Simulation summary

LAK on r2SCAN geometries gives an In atom (bonded to 5 O at 2.05 to 2.40 Å) in a-In–Ga–Zn–O with cation ratio In:Ga:Zn = 3:2:1 (pristine structure from quench run 1) (remark: such values missed their lab check, which had only other elements; a learned potential made the glass) a ¹¹⁵In NMR quadrupolar coupling parameter C_Q of 187 MHz.
LAK on r2SCAN geometries gives an In atom (bonded to 6 O; 3.24 Å from the defect) at interstitial H (charge -1; as H on metal; nearest metals In at 1.8 Å, Ga at 2.7 Å, Zn at 2.9 Å, Ga at 2.9 Å and In at 2.9 Å) in amorphous InGaZnO4 quenched at 3 K/ps (remark: such values missed their lab check, which had only other elements; a learned potential made the glass; usually not the lowest form at this charge; includes a lasting rearrangement of the glass) a ¹¹⁵In NMR quadrupolar coupling parameter C_Q of 217 MHz.